First-principles data

We ran PBEsol on YAgSe$_{2}$ in R$\bar{3}$m (at the lattice parameters of ScAgSe$_{2}$) and found that its hole conductivity effective mass (directional harmonic mean) is 0.235 m_0.

We ran MACE-MPA-0 (machine-learned potential) on IrPt$_{4}$Ag$_{3}$ in P3m1 and found that its atomic volume is 16.3 A^3/atom.

We ran BEEF-vdW on Cu$_{3}$AsS$_{4}$ in P$\bar{4}$3m (+1% (111) biaxial strain) and found that its density of states within about 0.2 eV of the Fermi energy is 0.435 states/eV per atom, its strain-induced change in total energy is 1.303 meV/atom and its mean in-plane stress (negative in compression) is 1.134 GPa.

We ran PBEsol on ordered Ca$_{2}$PBr$_{0.5}$Cl$_{0.5}$ in I$\bar{4}$ and found that its formation enthalpy is -1.34 eV/atom.